First-principles data

NbSSe [P-3m1]
functional: PBE+D3(BJ)
volume: 20.0 Å³/atom

Ge5Si2C [P3m1], ε_biax = -0.5% in the (0001) plane
functional: LDA
volume: 18.7 Å³/atom

MgCd2SSe2 [I-4m2]
functional: r²SCAN
bulk modulus: 54 GPa

RuNiSi2 [P21], -0.8% uniaxial strain along [001]
functional: GGA-PBEsol
energy relative to the unstrained cell: 0.666 meV/atom
uniaxial stress, positive in tension: -2.128 GPa